Calculated properties

amorphous In-Zn oxide (In:Zn = 5:1), In atom (bonded to 5 O at 2.08 to 2.22 Å), defect-free, quenched sample 7 by LAK on r2SCAN geometries (remark: such values missed their lab check, which had only other elements; a learned potential made the glass) => ¹¹⁵In NQCC (C_Q) -192 MHz
Ru(EtCp)2 adsorbed on hydroxylated wurtzite ZnO(0001), with 5.6 bridging OH per nm², coverage 0.92 per nm², intact by rev-vdW-DF2//r2SCAN+rVV10 (remark: not checked against measurements; the slab has an unscreened polarization field) => E_ads (negative for stable adsorption) -0.86 eV
MoP [P-6m2], diffusion of interstitial carbon, along the fastest axis, parallel to the (001) plane, CH4 and H2 partial pressures of 1 bar each, dilute-solution approximation, compound formation neglected by r2SCAN+rVV10 + harmonic transition-state theory on rescaled r2SCAN geometries and vibrations (remark: not checked against measurements) => log10 P (permeability in atoms/m/s, T = 100 °C) -52.0, log10 P (permeability in atoms/m/s, T = 400 °C) -16.6, log10 P (permeability in atoms/m/s, T = 800 °C) 0.1
gaseous InCl3(NH3), name: amminetrichloroindium by binary-encounter-Bethe (BEB) theory on G0W0 levels//ωB97X-D3(BJ) (remark: not checked against measurements) => E(σ_max) for electron-impact ionization 72 eV
HfZrO4 [Pc], Sr on Hf's site next to Ti on Hf's site, polar orthorhombic phase, Hf and Zr in alternate (001) planes, charge -2, atom: O with 1 Ti at 1.79 Å, 1 Zr at 2.20 Å and 1 Sr at 2.45 Å, 1.8 Å from the defect by HSE06 ΔSCF on r2SCAN geometries (remark: such values missed their lab check) => ΔEB(O 1s) relative to the same site in the perfect lattice -0.38 eV, ΔEB(O 1s) relative to the perfect-crystal O site average -0.62 eV
bare (111) slab of bixbyite-phase In2O3, surface In atom (bonded to 5 O, and to O of the adsorbate; 0.9 Å below the adsorbate-free surface's top heavy atom; one of 2 alike) beside reacted HCOOH (split into CHO2 (on In) and H (on O)), surface coverage 0.56 nm⁻² by HSE06 ΔSCF on r2SCAN+rVV10 geometries (remark: other products may be lower) => binding energy offset of the indium 3d5/2 photoemission peak from the substrate's own peak 0.20 eV
PtAl [P213], unsupported 1.22-nm-thick nanosheet with (100) faces, made, 10 atomic layers, Al/Pt termination on both surfaces, each cut 0.92 Å above the next Al/Pt layer, ordered H adlayer on the top surface at 4.2 atoms/nm², T = 300 K, transport along the higher-conductance in-plane <100> direction by RPBE on rescaled r2SCAN geometries (remark: not checked against measurements) => ballistic conductance divided by width (Gb/W) 5.00 G₀/nm, specific ballistic conductance Gb/A 0.314 ×10¹⁵ S/m², (G_bal/A)/(G_bal/A)_bulk 1.35, (σ/τ)/(σ/τ)_bulk at equal constant τ 1.33, ballistic conductance normalized to the clean-film value in the same crystallographic direction 0.980
Sb2Te3, tellurium recoil atom, tetradymite structure, primary knock-on with 3 Sb bonds, 140 atoms at 0 K, r2SCAN+rVV10 cell, initial momentum along [0.68 -1 0.32 0.05], 28° from the nearest bonded neighbour, 1.2 Å impact parameter on the Te atom 4.1 Å ahead by r2SCAN molecular dynamics => greatest distance of the primary recoil atom from its original site for an initial kinetic energy of 6.91 eV 1.89 Å, greatest distance of the primary recoil atom from its original site for an initial kinetic energy of 9.95 eV 2.87 Å, greatest distance of the primary recoil atom from its original site for an initial kinetic energy of 11.9 eV 3.32 Å, greatest distance of the primary recoil atom from its original site for an initial kinetic energy of 14.3 eV 3.65 Å, greatest distance of the primary recoil atom from its original site for an initial kinetic energy of 17.2 eV 4.06 Å, greatest distance of the primary recoil atom from its original site for an initial kinetic energy of 18.8 eV 4.57 Å
non-crystalline Ga-Zn oxide of metal composition Ga:Zn = 1:1, O atom (bonded to 1 Ga and 3 Zn; 3.91 Å from the defect) at an O vacancy holding one H (charge -1; as H on metal; the missing O was bonded to 2 Ga and 1 Zn; nearest metals Ga at 1.4 Å, Ga at 2.0 Å, Zn at 2.0 Å, Ga at 3.3 Å and Ga at 3.5 Å) by LAK on r2SCAN geometries (remark: such values missed their lab check; a learned potential made the glass; metals trap two of the electrons; includes a lasting rearrangement of the glass) => oxygen-17 quadrupolar coupling C_Q -2.82 MHz
diffusion of the interstitial F along the coincidence interface of tetragonal MoSi2(110) with Ti-terminated TiN(111), 4:9 coincidence cell, rotation angle 0.1°, TiN strained by 0.9% and 0.6% by PBEsol (remark: the same calculation in r2SCAN missed its lab check; an idealized interface) => segregation energy referenced to the identical defect in bulk MoSi2 (negative values favor segregation) -4.06 eV
cleavage by aqueous H2F3⁻ of the Si–O bond in the PSG cluster model Si(OH)3-OPO(OH)2, 3 additional explicit water molecules, 1 M etchant, associative mechanism by PBE0-D3(BJ)/SMD//B3LYP-D4 (remark: this method missed its lab check) => free energy of the pre-reaction complex with respect to the isolated reactants at 25 °C -35.5 kJ mol⁻¹, free energy of TS1 with respect to the isolated reactants at 25 °C (Si–F formation with 4 H transfers) 8.3 kJ mol⁻¹, relative Gibbs energy of intermediate 1 (adduct, 25 °C, separated reactants = 0) -27.3 kJ mol⁻¹, ΔG(TS2, 2 H transfers) vs. separated reactants at 25 °C -0.6 kJ mol⁻¹, Gibbs free energy of the second intermediate (adduct) relative to the separated reactants at 25 °C -32.0 kJ mol⁻¹, G_rel of the 3rd TS (Si–O bond scission with H transfer, T = 25 °C, zero at isolated reactants) -16.4 kJ mol⁻¹
α-Ga2O3, vanadium at the gallium position, chemical potentials referenced to the elemental phases by rev-vdW-DF2 with HSE06 band edges (remark: not checked against measurements) => defect formation energy with EF halfway between the VBM and CBM -1.97 eV, lowest-formation-energy charge state at midgap 2 e
rhombohedral YOF [R-3m], Se on O's site by HSE06 (remark: a charge may not be stable; the carriers may be the host's own) => emission bandwidth at 300 K for hole capture by a center of charge -1 0.67 eV
non-crystalline In-Zn oxide of metal composition In:Zn = 2:1, O atom (bonded to 3 In and 1 Zn; 2.90 Å from the defect) at an O vacancy (charge 0; the missing O was bonded to 3 In; nearest metals In at 1.7 Å, In at 2.1 Å, In at 3.4 Å, In at 3.6 Å and In at 3.8 Å) by HSE06 on r2SCAN geometries (remark: such values missed their lab check; a learned potential made the glass; it may ionize in a larger cell) => oxygen-17 quadrupolar coupling C_Q 3.26 MHz
non-crystalline Ru30W45C25, generated by melt quenching by PBEsol (remark: a learned potential made the glass) => representative C-to-nearest-C distance 2.98 Å, typical distance from C to its nearest Ru neighbor 2.07 Å, typical distance from C to its nearest W neighbor 2.08 Å, representative Ru-to-nearest-Ru distance 2.65 Å, typical distance from Ru to its nearest W neighbor 2.57 Å, representative W-to-nearest-W distance 2.72 Å
AlP [F-43m], (100) cleavage, fracture surfaces ending in Al and P layers respectively, originally 1.37 Å apart by r2SCAN+rVV10 on r2SCAN geometries (remark: not checked against measurements; may depend on the slab's thickness) => relaxed work of separation W_sep in the 1×1 surface cell (both surfaces combined) 5.49 J/m2, unrelaxed cleavage energy (total for both faces) 5.61 J/m2
4H-SiC, pair made of vanadium at the silicon position and phosphorus at the silicon position, minimum-energy configuration at every charge state by HSE06 (remark: not checked against measurements) => trace of the relaxation volume tensor for q = +1, EF at the VBM 1.0 Å^3, relaxation volume for q = +1, EF at the CBM 1.4 Å^3, dE_f/dε_∥ ((001) biaxial strain, tension positive, charge state +1, EF = E_VBM) -94 meV/%, dE_f/dε for uniaxial stress ∥ [100] (ε > 0 in tension, q = +1, EF = E_VBM, min. over orientations) -61 meV/%, maximum strain derivative of the defect formation energy over orientations, uniaxial tension along [100], charge state +1, Fermi level at the VBM -24 meV/%
reaction N2H4* → 2 NH2* on Ru(0001) precovered with 1.9 (MeCp) per nm², supercell area of 1.59 nm² by harmonic transition-state theory on rev-vdW-DF2 (remark: this method missed its lab check on clean surfaces' barriers) => log10 of the rate constant of the forward reaction in s⁻¹ at 200 °C 9.7, log10 of the rate constant of the forward reaction in s⁻¹ at 300 °C 10.1, log10 of the rate constant of the forward reaction in s⁻¹ at 400 °C 10.4, log10 of the reverse rate constant in s⁻¹ at 300 °C, per site at unit coverages -6.3
bare C54-TiSi2(001), surface Ti atom (bonded to 8 Si, and to N and Zr of the adsorbate; 0.2 Å above the adsorbate-free surface's top heavy atom) beside reacted ZrCp(NMe2)3 (split into C9H17N2Zr (on Si and Ti) and C2H6N (on Ti)), coverage 0.64 per nm² by r2SCAN+rVV10 (remark: the thin slab distorts; the surface is metastable, as it has a lower form; other products may be lower) => d_min(Ti–Si) 2.69 Å, length of the longest titanium–silicon bond 2.96 Å, length of the Ti-N bond to the adsorbed species 2.01 Å, length of the Ti-Zr bond to the adsorbed species 3.52 Å
amorphous In-Ga-Zn oxide (In:Ga:Zn = 1:1:2), O atom (bonded to 1 Ga and 3 Zn; 2.94 Å from the defect) at an O vacancy (charge 0; the missing O was bonded to 1 In, 1 Ga and 2 Zn; nearest metals Zn at 1.8 Å, In at 1.9 Å, Zn at 1.9 Å, Ga at 2.5 Å and Zn at 3.4 Å) by r2SCAN (remark: such values missed their lab check; a learned potential made the glass; the sign means little, as η is near 1) => oxygen-17 quadrupolar coupling C_Q 2.98 MHz, quadrupolar asymmetry parameter ηQ 0.97
single tungsten adatom on molybdenum (110) subjected to 3% in-plane biaxial compression by PBEsol (remark: the same calculation in r2SCAN+rVV10 missed its lab check on metal adatoms) => adatom adsorption energy, E_ads = E(slab+atom) − E(slab) − E(atom) -7.221 eV
In-Ga-Zn oxide (amorphous, 1:3:2 metal atomic ratio), Ga atom (bonded to 4 O; 3.62 Å from the defect) at an O vacancy holding one H (charge +1; as H on metal; the missing O was bonded to 2 Ga and 2 Zn; nearest metals Zn at 1.7 Å, Ga at 1.9 Å, Ga at 2.3 Å, Zn at 2.4 Å and Ga at 3.4 Å) by HSE06 on r2SCAN geometries (remark: such values missed their lab check; a learned potential made the glass) => ⁷¹Ga quadrupolar coupling constant C_Q 8.1 MHz
AlHI2 adsorbed on Al-terminated NiAl(100) by optB88-vdW//rev-vdW-DF2 (remark: the same calculation in rev-vdW-DF2 missed its lab check) => adsorption energy (negative values indicate binding) -2.97 eV, formation energy w.r.t. Al(s) + HI(g) + H2(g) -4.60 eV
second intermediate in the aqueous cleavage of the Sn-O bond of Sn(OH)3-OGa(OH)2(H2O) (a cluster model of an oxide of In, Ga, Zn or Sn, such as IGZO or ITO) by HF with H3O⁺, 3 further explicit waters, etchant at 1 mol/L, its parts already together, a path on which the metal first binds the new group; at this point: with the bond whole and a new group other than water on the metal by ωB97M-V/SMD//B3LYP-D4 => WBI of the Sn–O bond to the leaving group 0.23